Calculated properties

InBiTeSe in R3m, 1 + 1 superlattice by HSE06 → computed VBM–CBM gap 0.34 eV
TaCoPtAl in Pmma by MACE-MPA-0 (machine-learned potential) → E_f -0.48 eV per atom
KZrO3 in C2/m by HSE06 → mean nearest-neighbour (NN) distance of zirconium for a coordination number of 6 2.112 Å
MgMnSe2 in P4/mmm, 1 + 1 superlattice by PET-OMat-S (machine-learned potential) (remark: not the ground state) → V/N 20.5 Å³/atom
CuPdAu2Ni2Sn4 in P3m1, 1 + 1 superlattice by PET-OMat-S (machine-learned potential) → E_f -0.18 eV per atom
HfNbPt2Ge2 in Pmn21 by GGA-PBEsol → V/N 16.1 Å³/atom
GdInO3 in P-3m1, 2 + 2 superlattice by PBEsol+SOC → net spin moment 1.39 μB per atom
CuHg2BSe2S2 in C2, 1 + 1 superlattice by MACE-MPA-0+D3(BJ) (machine-learned potential) → θ_D^el 186.1 K